First-principles data

formula; symmetry; case; theory; strain energy Es [meV atom⁻¹]; average of the two in-plane principal stresses (tension taken as positive) [GPa]
Sn₅Si₇; P3m1; ε_biax = -0.8% in the (101̄0) plane; DFT-PBE; 0.625; -0.783
Zn₃O₄; Fd3̄m; (111) plane strained biaxially by +2.4%, remaining dimensions unchanged; MACE-MPA-0 (machine-learned potential); 10.53; 5.987
B2 CoSi; -; ε_biax = +3.6% in the (111) plane; PET-OMat-S (machine-learned potential); 26.11; 10.52
PdAu; R3̄m; ε_biax = +1.5% in the (0001) plane; SevenNet-l3i5 (machine-learned potential); 4.498; 2.797